| compound | system | functional | remark | mean energy of the second-lowest minority-spin Ti d level in the conduction band above the valence band edge [eV] | band bottom of the second-lowest minority spin Ti d resonance in the conduction band relative to EV [eV] | top of the second-lowest minority-channel Ti d-like state in the conduction band above the VB edge [eV] | filling of the second-lowest minority-spin Ti d level in the conduction band [%] | fraction on Ti of the second-lowest minority-spin Ti d level in the conduction band [%] |
|---|---|---|---|---|---|---|---|---|
| α-Ga2O3 (R-3c) containing 2.6×10²¹ cm⁻³ substitutional Ti on Ga sites (6.25% site fraction) | neutral dopant array, unrelaxed cell (undoped r2SCAN lattice), site symmetry 1, SOC off | HSE06 on r2SCAN geometries | not checked against measurements; another form is close in energy, and other methods may prefer it | 7.88 | 7.64 | 8.53 | 0.0 | 57 |